Calculated properties

We ran DFT (r2SCAN) on tetragonal CdPPt$_{5}$ (P4/mmm, #123) and found that its real part of the dielectric constant at a wavelength of 633 nm is -0.83.